According to PBE0-D3(BJ) on r2SCAN+rVV10 geometries, the reaction Zn-O + HF → Zn-F + H-O of one molecule with one Zn-O bond in Zn2SiO4 in non-crystalline form (2 typical bonds, averaged) (remark: barely checked against measurements; a learned potential made the glass; probably about 0.2 eV too low, to judge by coupled cluster on molecules; the search is unsure in glasses with a metal; many such bonds gave no path; the molecule may have easier ways to react; at some sites the attacked bond doesn't fully break; at some sites a higher saddle may lie on the way) has an energy of the transition state with respect to the separated reactants (free molecule and glass) of 0.95 eV. At the r2SCAN level, an O atom (bonded to 1 In, 1 Ga and 1 Zn; 3.68 Å from the defect) at an O vacancy (charge +2; the missing O was bonded to 4 In; nearest metals In at 2.0 Å, In at 2.3 Å, In at 2.3 Å, In at 2.4 Å and Ga at 3.8 Å) in a-In–Ga–Zn–O with cation ratio In:Ga:Zn = 2:3:1 (remark: such values missed their lab check; a learned potential made the glass; includes a lasting rearrangement of the glass) shows a ¹⁷O quadrupolar coupling constant C_Q of 4.44 MHz and a quadrupolar asymmetry of 0.73. According to HSE06-D3(BJ)//r2SCAN+rVV10, the reaction TiCl4 → TiCl3* + Cl* (dissociative adsorption) on bare GaN(10-10) (0.99 nm² cell) has a calculated initial band gap Eg of the thin slab with its surface states of 2.82 eV, a position of the slab's highest filled level on the vacuum scale prior to the reaction step of -6.32 eV and a lowest unoccupied energy level of the starting slab with respect to vacuum of -3.50 eV. At the r2SCAN+rVV10 with HSE06 band edges + a polaron self-interaction correction level, Bi on Te's site in zinc-blende CdTe (F-43m) (in the growth that favours it most, with chemical potentials relative to the elements of 0 eV for Bi and -1.03 eV for Te) (remark: not checked against measurements) shows a ΔEf(q = 0) with the Fermi energy at the VBM of 1.09 eV. At the r2SCAN level, near-interface oxygen vacancy in a-ZrO2/a-SiO2 (at a depth of 1.4 Å in amorphous SiO2 from interface 2, with 2 Si and 1 Zr nearest neighbors) (remark: one site in one model; a metastable level in HSE06; the same calculation in HSE06 missed its lab check) shows a (+2/+1) charge transition level above the a-ZrO2 VBM of 3.32 eV and a (+1/0) charge transition level above the a-ZrO2 VBM of 2.38 eV. According to ωB97M-V/SMD//B3LYP-D4, the Si-O hydrolysis step in acidic wet etching of SiO2 (modeled by the Si(OH)F2-OSiH3 cluster) with aqueous H3O⁺ (with 2 extra explicit water molecules and 1 M etchant, via an associative route) (remark: this method missed its lab check; the change with temperature is unreliable; probably too high, as the hydronium must stay beside the bond) has a maximum Gibbs energy rise from the reactants or any minimum to a later transition state at 80 °C of 87.2 kJ/mol, a lg(k/s⁻¹) per bond from Eyring theory at 80 °C and c(etchant) = 1 mol/L of 0.0, a maximum Gibbs energy rise from the reactants or any minimum to a later transition state at 160 °C of 102.5 kJ/mol and a lg(k/s⁻¹) per bond from Eyring theory at 160 °C and c(etchant) = 1 mol/L of 0.6. According to PBEsol, perovskite-structured SrZrO3 with 1 vacancy on the Sr sublattice and 1 on the O sublattice per 8 f.u. (minimum-energy configuration among those sampled, fully optimized, Pm symmetry, a ≤ b ≤ c in pseudocubic notation, monodomain, clamped-cell response at 0 K) (remark: the same calculation in r2SCAN+rVV10 missed its lab check; the cell is polar, so this may be a frozen ferroelectric's response) has an average total (electronic + ionic) dielectric constant of 31.2, a static dielectric constant along a of 30.7, a b-axis static k value of 29.3 and an εc(0) of 33.6. At the r2SCAN level, Mn migration by the interstitial mechanism in HfSiO4 (I41/amd) (path: the lowest for long-range travel along one line, charge +3) (remark: the supercell may bias an open shell's anisotropy; not checked against measurements) shows an energy barrier to migration with the cell volume changed hydrostatically by -1.5% of 0.730 eV, an energy barrier to migration with the cell volume changed hydrostatically by +1.5% of 0.699 eV, a diffusion barrier at -2% equibiaxial strain in the (001) plane of 0.812 eV, a diffusion barrier at +2% equibiaxial strain in the (001) plane of 0.618 eV, a diffusion barrier for the most favourable orientation under uniaxial [100] loading, strain -1% of 0.776 eV and a diffusion barrier for the most favourable orientation under uniaxial [100] loading, strain +1% of 0.729 eV. At the PBE0-D3(BJ) on r2SCAN+rVV10 geometries level, the reaction Ge-Ge + HF → Ge-F + H-Ge of one molecule with one Ge-Ge bond in GeSe in non-crystalline form (one site selected for a low-lying transition state, d(Ge–Ge) = 2.59 Å, attacked Ge with 2 Se and 1 Ge neighbors, leaving Ge with 3 Se and 1 Ge, ∠ at the latter = 107°, 116° and 122° from this bond) (remark: not checked against measurements; a learned potential made the glass) shows an energy of the unreacted molecule adjacent to the bond vs. the isolated molecule and guest-free glass of -0.06 eV. According to r2SCAN+rVV10, Ge(100) slab with N surface coverage of 12.5 atoms per square nanometre, built from the bare p(2×2) surface with buckled dimers (A = 1.28 nm² per surface cell) (remark: a rebuilt layer, which a real surface needn't reach; from a provisional projection) has an ICOHP_avg(N–Ge) for introduced N bound to 3 Ge (the highest of them more than 0.6 Å above that N) of -6.91 eV and an average N-Ge bond order (ICOBI) for added N bonded to 3 Ge (at least one of them more than 0.6 Å above the N) of 0.86. According to HSE06 ΔSCF, an O atom (bonded to 1 H at 0.99 Å and 2 In at 2.08 to 2.14 Å; bonded to the added H; 1.0 Å into the amorphous InGaZnO4 from the interface) at a Ga vacancy with added 2 H (charge -1; 2.4 Å into the amorphous InGaZnO4 from the interface) in a stack of amorphous SiO2/amorphous InGaZnO4 heterostructure (remark: atoms' shifts narrowly missed their lab check; one small model of the interface; includes a wider rearrangement of the stack; atoms move off their sites) has an oxygen 1s binding energy minus its average over the interior of the amorphous InGaZnO4 lacking the defect of 0.67 eV. At the rev-vdW-DF2 level, the reaction HI* → H* + I* on Mo(110) precovered with 6.2 Br per nm² (1.12 nm² cell) (remark: not checked against measurements) shows a ΔEr (each adsorbed species calculated separately) of -2.21 eV. At the RPBE ΔSCF on r2SCAN+rVV10 geometries level, a W atom (bonded to 5 Cl, and to 2 Si and 2 Ti of the surface) of intact adsorbed WCl5 on clean C54-TiSi2(001) slab (θ = 0.64 nm⁻²) (remark: not checked against measurements; the thin slab distorts; the surface is metastable, as it has a lower form; at best metastable, as a reacted form is lower; about the mean of a spin-split line; less sure for a transition metal in a compound) shows a XPS chemical shift of W 4f7/2 vs. W bonded to 6 F in WF6(g) (adsorbate-free surface work function added) of -9.80 eV. At the ωB97M-V//ωB97X-D3(BJ) level, the gas-phase ion-pair formation e⁻ + As(SMe)3 → As(SMe)2⁺ + SMe⁻ + e⁻ (remark: not checked against measurements) shows a 0 K thermochemical limit for the reaction of 7.44 eV. At the HSE06 on r2SCAN geometries level, bulk Si (Fd-3m) containing O_Si defects at a site fraction of 1.56% (7.7×10²⁰ cm⁻³) (non-SOC calculation, ordered array of charge-neutral dopants, local symmetry C2v, undoped lattice constants from r2SCAN) (remark: not checked against measurements) shows a doped-to-undoped conduction band velocity ratio at the filling level for one electron per dopant, corrected for supercell band folding of 0.95, an unfolded CB spectral weight at EF assuming 1 e⁻ per dopant of 79 %, an O-projected weight of the conduction band at the EF expected for one electron per dopant of 1.1 % and a replaced-atom character of the undoped conduction band at the energy corresponding to a filling of one electron per dopant of 1.6 %. At the r2SCAN+rVV10 level, the ligand transfer F* + SiHCl(CH3)2 → Cl* + SiHF(CH3)2, which hands Cl to a top Hf atom (originally bonded to 6 F) on amorphous HfOF2 (a-HfOF2) (A = 1.39 nm² per surface cell) (remark: this method missed its lab check on barriers; a higher saddle may lie on the way; a more strongly bound state lies off this path; one site of one small amorphous model; the barrier may be largely the molecule's release from another site) shows an overall barrier height with desorption, max(Ej − Ei) for state j after state i of 1.03 eV. According to HSE06, a pair made of oxygen-site carbon and oxygen-site carbon in HZO (HfZrO4) (Pc) (polar orthorhombic phase, Hf and Zr in alternate (001) planes, charge -1, spin 1/2, on the O site with 2 Hf and 2 Zr at a mean 2.19 Å and the O site with 2 Hf and 2 Zr at a mean 2.19 Å, about C1 symmetry, nucleus: Hf with 6 O at 2.04 to 2.42 Å and 1 C at 2.56 Å, 2.56 Å from the atom with the most spin) (remark: this charge is never the stable one) has an atomic spin population (Voronoi partitioning) of 0.056 electrons, a spin-up minus spin-down s occupation in the atom's PAW sphere of 0.001 electrons, a local p-channel spin population (PAW-sphere projection) of 0.004 electrons and an integrated d spin density inside the atomic PAW sphere of 0.039 electrons. According to r2SCAN, amorphous indium zinc oxide (1:3 In:Zn) with one O replaced by F (on a fourfold-coordinated O site with Zn (1.95, 1.99, 2.04 Å) and In (2.08 Å) neighbors in the pristine host) (remark: a learned potential made the glass; not checked against measurements; one site in one model; one of its charges may have a lower form; may include the glass's own relaxation; the ion has left its site, so it's more like an interstitial near a neutral vacancy; includes a lasting rearrangement of the glass; in a larger cell the conduction band may take its electrons) has a (+/−) level's depth below the conduction band minimum of -1.10 eV. At the HISS level, O on N's site with added H near the interface of Si3N4 on the polar faces of Al0.25Ga0.75N (4.1 Å into the Al0.25Ga0.75N from interface 1, the metal face, (0001), of Al0.25Ga0.75N against Si3N4) (remark: one site in one model; not checked against measurements) shows a binding energy Eb referenced to an isolated H atom, positive for a bound state, with the defect charge unchanged at +1 of -0.25 eV. According to r2SCAN+rVV10 with HSE06 band edges, cadmium-site iron in cubic Mg3CdTe4 (P-43m) (ordered alloy, at the chemical-potential limit that minimizes the defect formation energy, μ_Fe = -0.1 eV and μ_Cd = -0.93 eV referenced to the elements) (remark: not checked against measurements) has a ΔEf(q = +1) with the Fermi energy at the VBM of -0.21 eV, a ΔEf(q = 0) with the Fermi energy at the VBM of 0.56 eV, a ΔEf(q = -1) with the Fermi energy at the VBM of 2.97 eV and a defect formation energy with EF halfway between the VBM and CBM of 0.56 eV. At the optB86b-vdW on r2SCAN geometries level, ruthenium-site bismuth in cubic ruthenium aluminide (RuAl) (Pm-3m) (chemical potentials bounded by the elemental phases or spontaneous vacancy formation, competing compounds not considered) (remark: not checked against measurements; may not be converged with the cell's size) shows a defect formation energy of dissolved Bi, Ru-rich chemical potentials, bulk Bi reference of 2.64 eV and a defect formation energy of dissolved Bi, Al-rich chemical potentials, bulk Bi reference of 1.38 eV. According to HSE06 on r2SCAN geometries, an O atom (bonded to 3 Ga; 3.77 Å from the defect) at an O vacancy with two H 2.2 and 4.7 Å away (charge +2; as one H on metal and a hydroxyl; the missing O was bonded to 2 In, 1 Ga and 1 Zn; the metals nearest to the vacant site are Zn at 2.0 Å, Ga at 2.1 Å, In at 2.5 Å, In at 2.9 Å and Ga at 3.2 Å) in amorphous In-Ga-Zn oxide (In:Ga:Zn = 1:2:1) (remark: such values missed their lab check; a learned potential made the glass) has a ¹⁷O quadrupolar coupling constant C_Q of 5.25 MHz. At the HSE06 on r2SCAN geometries level, an O atom (bonded to 3 In; 2.04 Å from the defect) at an O vacancy (charge +2; the missing O was bonded to 3 In; nearest metals In at 2.2 Å, In at 2.3 Å, In at 2.4 Å, In at 3.1 Å and In at 3.2 Å) in am-In2O3 (remark: such values missed their lab check; a learned potential made the glass; the sign means little, as η is near 1) shows a ¹⁷O quadrupolar coupling constant C_Q of 4.38 MHz. At the r2SCAN+rVV10 level, calcium and titanium co-doped AlN, hexagonal BN-like polymorph with planarity enforced, 16.7% and 16.7% of cation sites respectively (-3% biaxial strain relative to the wurtzite phase's (0001) plane, one Al32Ca8Ti8N48 SQS cell) shows an effective coordination number around Al of 3.4, an average bond distance of Al to its bonded neighbors of 1.825 Å, an effective coordination number around Ca of 4.1, an average bond distance of Ca to its bonded neighbors of 2.246 Å, an effective coordination number around Ti of 3.8 and an average bond distance of Ti to its bonded neighbors of 1.903 Å. At the LAK + Landauer transport level, the Ta-decorated Σ9 (114)[1-10] symmetric tilt grain boundary in fcc Ir (occupying Ir lattice sites, 3.19 solutes per nm²) (remark: the same calculation in r2SCAN missed its lab check on pure metals' clean boundaries; a lower structure may exist; may not be converged) shows an impurity-induced excess boundary resistance (resistance × area) of 0.173 fΩ m², an areal resistance of 0.743 fΩ m², a R̄ of 60.0 % and a specific Landauer conductance (per unit area) of 0.8081 ×10¹⁵ S/m². At the HSE06 level, a pair made of aluminum-site magnesium and aluminum-site silicon in alpha-aluminum oxide (ground-state structure at each charge state q) (remark: the supercell may bias an open shell's anisotropy; not checked against measurements) shows a change in formation energy per unit tensile biaxial strain in the (001) plane for charge state +1 with the Fermi level at the valence band maximum of 1 meV/%, a lowest slope of formation energy vs. tensile strain among defect orientations, uniaxial stress along [100], charge +1, Fermi level at the valence band maximum of -3 meV/% and a formation energy change per unit tensile strain under [100] uniaxial stress, highest value over orientations, q = +1, EF at the valence band maximum of 7 meV/%. According to r2SCAN+rVV10, AlN(0001) with 3 F per 4 outermost Al atoms, after adsorbing 6.0 HF per nm² (A = 1.00 nm² per surface cell) (remark: a rebuilt layer, which a real surface needn't reach; the polar slab has an unscreened field) has an average Bader partial charge on added F with 2-fold Al coordination and at least one bonded Al more than 0.6 Å above it of -0.91 e and an average F-Al bond length for added F bonded to 2 Al (at least one of them more than 0.6 Å above the F) of 1.871 Å. At the rev-vdW-DF2 level, adsorbed SiCl4 on the mixed Co/Si-terminated (100) surface of CoSi with an ethylcyclopentadienyl (EtCp) precoverage of 1.9 per nm² (lateral cell area: 1.56 nm²) (remark: this method missed its lab check on clean surfaces) shows an adsorption energy ΔE_ads (exothermic negative) of -0.53 eV. According to r2SCAN+rVV10 on rescaled rev-vdW-DF2 geometries, subsurface phosphorus occupying an interstitial position in Si-terminated ZrSi2(021) (c < a < b, 1.6 P nm⁻², lowest-energy position down to 2.58 Å below the surface) (remark: the same calculation in rev-vdW-DF2 missed its lab check on pure metals; a whole plane shifted sideways, so it may depend on the slab's size; metastable, as a structure with a displaced host atom lies over 1 eV lower) has an absorption energy of P relative to PH3(g) − 3/2 H2(g) (negative = exothermic) of 2.38 eV and an energy relative to the adsorbed state P* of 3.84 eV. According to r2SCAN, an H atom (neighbours In at 1.84 Å (which has 5 O), In at 1.98 Å (5 O); nearest O at 2.40 and 2.63 Å) at interstitial H (charge -1; as H on metal; nearest metals In at 1.8 Å, In at 2.0 Å, Ga at 2.7 Å, In at 3.5 Å and In at 3.6 Å) in amorphous indium-gallium oxide (2:1 In:Ga) (remark: such values missed their lab check, which had only other elements; a learned potential made the glass; usually not the lowest form at this charge; includes a lasting rearrangement of the glass) has a ²H quadrupole coupling constant C_Q of 0.041 MHz and a quadrupolar asymmetry of 0.56. At the RPBE level, an ordered alloy with Nb substituting for 1 of 16 Cu atoms in copper (Cu) (Fm-3m) (neutral Cu15Nb cell with Im-3m symmetry, [110] tension, lateral contraction and shears free to relax) shows a σ_true (tension, ε = 1%) of 1.00 GPa, a σ_true (tension, ε = 2.5%) of 2.17 GPa, a σ_true (tension, ε = 5%) of 3.29 GPa, a σ_true (tension, ε = 6.2%) of 3.58 GPa, a σ_true (tension, ε = 6.8%) of 3.67 GPa and a σ_true (tension, ε = 7.5%) of 3.59 GPa. At the HISS level, Cl on O's site in amorphous InGaZnO4 of low density (5.24 g/cm³) (at an O site originally bonded to Ga at 1.82 Å, Zn at 1.90 Å, In at 2.11 Å) (remark: a learned potential made the glass; not checked against measurements; one site in one model) shows a Fermi level, counted upwards from the conduction band minimum, at which the ion takes two electrons and parts into a neutral O vacancy and a distant ion (charge +1) of -0.45 eV.